DFT results

Compound	Space group	Theory	Result
Tl2PdF3I	Amm2, orthorhombic	GGA-PBEsol	enthalpy of formation -1.3 eV per atom
Zr2AuIn3	R-3m	MS2	atomic volume 21 Å³ per atom